Q: What does CCSD(T)//ωB97X-D3(BJ) give for dissociative electron attachment to gas-phase GeFBr3 yielding GeBr3⁻ + F (remark: not checked against measurements)?
A: The thermochemical threshold energy at 0 K is 1.19 eV.